| compound | system | method | remark | result |
|---|---|---|---|---|
| BAs (F-43m) at 3.12% Zn occupancy of the B site (1.1×10²¹ Zn atoms per cm³) | periodic array of neutral dopants, at the undoped r2SCAN lattice, no spin-orbit coupling | r²SCAN | not checked against measurements | shift on doping of the lowest level into which the valence band edge splits -1.027 eV; spectral weight of the lowest level into which the valence band edge splits 12 %; shift on doping of the second-lowest level into which the valence band edge splits 0.241 eV; spectral weight of the second-lowest level into which the valence band edge splits 85 % |
| SiGe (F-43m) at 6.25% Cd occupancy of the Ge site (1.5×10²¹ Cd atoms per cm³) | ordered alloy, periodic array of neutral dopants, at the undoped r2SCAN lattice, no spin-orbit coupling | TASK on r²SCAN geometries | not checked against measurements | shift on doping of the lowest level into which the valence band edge splits -0.841 eV; spectral weight of the lowest level into which the valence band edge splits 23 %; shift on doping of the second-lowest level into which the valence band edge splits 0.556 eV; spectral weight of the second-lowest level into which the valence band edge splits 74 % |
| AlSb (F-43m) with Cd on 1.56% of the Al sites (2.7×10²⁰ cm⁻³) | periodic array of neutral dopants, at the undoped r2SCAN+rVV10 lattice, no spin-orbit coupling | LAK on r²SCAN geometries | not checked against measurements | shift on doping of the lowest level into which the valence band edge splits -0.297 eV; spectral weight of the lowest level into which the valence band edge splits 13 %; shift on doping of the second-lowest level into which the valence band edge splits 0.087 eV; spectral weight of the second-lowest level into which the valence band edge splits 86 % |
| diamond (Fd-3m) with Bi on 0.781% of the C sites (1.4×10²¹ cm⁻³) | periodic array of neutral dopants, at the undoped r2SCAN lattice, no spin-orbit coupling | r²SCAN | not checked against measurements; its carriers are neither clearly free nor bound | shift on doping of the lowest level into which the valence band edge splits -0.770 eV; spectral weight of the lowest level into which the valence band edge splits 19 %; shift on doping of the second-lowest level into which the valence band edge splits 0.203 eV; spectral weight of the second-lowest level into which the valence band edge splits 77 % |
| Si3Ge (P-4m2) with Zn on 6.25% of the Ge sites (7.5×10²⁰ cm⁻³) | ordered alloy, periodic array of neutral dopants, at the undoped r2SCAN lattice, no spin-orbit coupling | LAK on r²SCAN geometries | not checked against measurements | shift on doping of the lowest level into which the valence band edge splits -0.656 eV; spectral weight of the lowest level into which the valence band edge splits 16 %; shift on doping of the second-lowest level into which the valence band edge splits 0.277 eV; spectral weight of the second-lowest level into which the valence band edge splits 83 % |
| F-43m SiGe host with oxygen incorporated at 1.56% of the germanium lattice positions (3.7×10²⁰ cm⁻³) | ordered alloy, periodic array of neutral dopants, at the undoped r2SCAN lattice, site symmetry mm2, no spin-orbit coupling | r²SCAN | not checked against measurements | shift on doping of the lowest level into which the valence band edge splits -0.090 eV; spectral weight of the lowest level into which the valence band edge splits 55 %; shift on doping of the second-lowest level into which the valence band edge splits 0.008 eV; spectral weight of the second-lowest level into which the valence band edge splits 31 %; shift on doping of the third-lowest level into which the valence band edge splits 0.624 eV; spectral weight of the third-lowest level into which the valence band edge splits 8 % |
| cubic BN (F-43m) doped with Mg on 1.56% of the B sites (1.3×10²¹ cm⁻³) | periodic array of neutral dopants, at the undoped r2SCAN lattice, no spin-orbit coupling | HSE06 on r²SCAN geometries | not checked against measurements; its carriers are neither clearly free nor bound; the valence band edge is ill-defined | shift on doping of the lowest level into which the valence band edge splits (minority spin) -0.282 eV; spectral weight of the lowest level into which the valence band edge splits (minority spin) 50 %; shift on doping of the second-lowest level into which the valence band edge splits (minority spin) 0.449 eV; spectral weight of the second-lowest level into which the valence band edge splits (minority spin) 48 % |
| F-43m AlAs host with cadmium incorporated at 3.12% of the aluminum lattice positions (6.8×10²⁰ cm⁻³) | periodic array of neutral dopants, at the undoped r2SCAN lattice, no spin-orbit coupling | HSE06 on r²SCAN geometries | not checked against measurements | shift on doping of the lowest level into which the valence band edge splits -0.439 eV; spectral weight of the lowest level into which the valence band edge splits 15 %; shift on doping of the second-lowest level into which the valence band edge splits 0.160 eV; spectral weight of the second-lowest level into which the valence band edge splits 83 % |
| cubic BN (F-43m) doped with Zn on 6.25% of the B sites (5.3×10²¹ cm⁻³) | periodic array of neutral dopants, at the undoped r2SCAN lattice, no spin-orbit coupling | r²SCAN | not checked against measurements; its carriers are neither clearly free nor bound; the valence band edge is ill-defined | shift on doping of the lowest level into which the valence band edge splits -0.973 eV; spectral weight of the lowest level into which the valence band edge splits 30 %; shift on doping of the second-lowest level into which the valence band edge splits 0.512 eV; spectral weight of the second-lowest level into which the valence band edge splits 61 % |
| InGaZnO4 (R3m) with Sn on 25% of the Zn sites (3.1×10²¹ cm⁻³) | crystal with Ga and Zn in separate layers, periodic array of neutral dopants, at the undoped r2SCAN lattice, site symmetry m, no spin-orbit coupling | LAK on r²SCAN geometries | not checked against measurements; the host is distorted throughout the cell; another form is close in energy, and other methods may prefer it | shift on doping of the lowest level into which the valence band edge splits -0.724 eV; spectral weight of the lowest level into which the valence band edge splits 8 %; shift on doping of the second-lowest level into which the valence band edge splits -0.403 eV; spectral weight of the second-lowest level into which the valence band edge splits 30 %; shift on doping of the third-lowest level into which the valence band edge splits -0.237 eV; spectral weight of the third-lowest level into which the valence band edge splits 24 % |
| AlP (F-43m) at 6.25% Mg occupancy of the Al site (1.5×10²¹ Mg atoms per cm³) | periodic array of neutral dopants, at the undoped r2SCAN lattice, no spin-orbit coupling | TASK on r²SCAN geometries | not checked against measurements | shift on doping of the lowest level into which the valence band edge splits -0.540 eV; spectral weight of the lowest level into which the valence band edge splits 8 %; shift on doping of the second-lowest level into which the valence band edge splits 0.122 eV; spectral weight of the second-lowest level into which the valence band edge splits 90 % |
| GaN:Hg (P63mc, [Hg] = 1.2×10²¹ cm⁻³, 2.78% of Ga sites) | periodic array of neutral dopants, at the undoped r2SCAN lattice, no spin-orbit coupling | LAK on r²SCAN geometries | not checked against measurements; its carriers are neither clearly free nor bound; the valence band edge is ill-defined | shift on doping of the lowest level into which the valence band edge splits (minority spin) -0.142 eV; spectral weight of the lowest level into which the valence band edge splits (minority spin) 64 %; shift on doping of the second-lowest level into which the valence band edge splits (minority spin) 0.484 eV; spectral weight of the second-lowest level into which the valence band edge splits (minority spin) 31 % |
| Zn2SnO4 (P4122):Al_Zn 6.25%, 1.5×10²¹ cm⁻³ | periodic array of neutral dopants, site beside 6 O, at the undoped r2SCAN lattice, site symmetry 2, no spin-orbit coupling | r²SCAN | not checked against measurements | shift on doping of the lowest level into which the valence band edge splits -0.462 eV; spectral weight of the lowest level into which the valence band edge splits 12 %; shift on doping of the second-lowest level into which the valence band edge splits -0.054 eV; spectral weight of the second-lowest level into which the valence band edge splits 45 %; shift on doping of the third-lowest level into which the valence band edge splits 0.034 eV; spectral weight of the third-lowest level into which the valence band edge splits 29 % |
| F-43m BAs host with oxygen incorporated at 1.56% of the arsenic lattice positions (5.7×10²⁰ cm⁻³) | periodic array of neutral dopants, at the undoped r2SCAN lattice, site symmetry mm2, no spin-orbit coupling | r²SCAN | not checked against measurements; another form is close in energy, and other methods may prefer it | shift on doping of the lowest level into which the valence band edge splits (majority spin) -0.085 eV; spectral weight of the lowest level into which the valence band edge splits (majority spin) 57 %; shift on doping of the second-lowest level into which the valence band edge splits (majority spin) 0.086 eV; spectral weight of the second-lowest level into which the valence band edge splits (majority spin) 26 % |
| diamond (Fd-3m) with Sn on 3.12% of the C sites (5.5×10²¹ cm⁻³) | periodic array of neutral dopants, at the undoped r2SCAN lattice, no spin-orbit coupling | LAK on r²SCAN geometries | not checked against measurements | shift on doping of the lowest level into which the valence band edge splits -1.482 eV; spectral weight of the lowest level into which the valence band edge splits 30 %; shift on doping of the second-lowest level into which the valence band edge splits 0.863 eV; spectral weight of the second-lowest level into which the valence band edge splits 60 % |
| B-substituted R3m InGaZnO4 (Ga-site fraction 6.25%, dopant density 7.7×10²⁰ cm⁻³) | crystal with Ga and Zn in separate layers, periodic array of neutral dopants, at the undoped r2SCAN lattice, site symmetry m, no spin-orbit coupling | TASK on r²SCAN geometries | not checked against measurements; the valence band edge is ill-defined | shift on doping of the lowest level into which the valence band edge splits -0.155 eV; spectral weight of the lowest level into which the valence band edge splits 60 %; shift on doping of the second-lowest level into which the valence band edge splits 0.304 eV; spectral weight of the second-lowest level into which the valence band edge splits 31 % |
| 4H polytype of SiC (P6₃mc) with magnesium substituted for 6.25% of its carbon atoms (3.0×10²¹ dopants per cm³) | periodic array of neutral dopants, site beside 4 Si (quasi-cubic), at the undoped r2SCAN lattice, site symmetry 1, no spin-orbit coupling | r²SCAN | not checked against measurements; the structure may be peculiar to so small a cell; another form is close in energy, and other methods may prefer it | shift on doping of the lowest level into which the valence band edge splits -0.227 eV; spectral weight of the lowest level into which the valence band edge splits 39 %; shift on doping of the second-lowest level into which the valence band edge splits -0.171 eV; spectral weight of the second-lowest level into which the valence band edge splits 32 % |
| cubic BN (F-43m) with C on 1.56% of the N sites (1.3×10²¹ cm⁻³) | periodic array of neutral dopants, at the undoped r2SCAN lattice, site symmetry 3m, no spin-orbit coupling | TASK on r²SCAN geometries | not checked against measurements; another form is close in energy, and other methods may prefer it | shift on doping of the lowest level into which the valence band edge splits (minority spin) -0.599 eV; spectral weight of the lowest level into which the valence band edge splits (minority spin) 10 %; shift on doping of the second-lowest level into which the valence band edge splits (minority spin) -0.265 eV; spectral weight of the second-lowest level into which the valence band edge splits (minority spin) 21 %; shift on doping of the third-lowest level into which the valence band edge splits (minority spin) 0.187 eV; spectral weight of the third-lowest level into which the valence band edge splits (minority spin) 56 % |
| silicon-doped 2H-MoS2 (P63/mmc) at a doping level of 7.7×10²⁰ atoms/cm³ (2.08% S-site substitution) | bulk layered crystal, periodic array of neutral dopants, at the undoped r2SCAN+rVV10 lattice, no spin-orbit coupling | LAK on r²SCAN+rVV10 geometries | not checked against measurements; the valence band edge is ill-defined | shift on doping of the lowest level into which the valence band edge splits -0.203 eV; spectral weight of the lowest level into which the valence band edge splits 53 %; shift on doping of the second-lowest level into which the valence band edge splits 0.393 eV; spectral weight of the second-lowest level into which the valence band edge splits 44 % |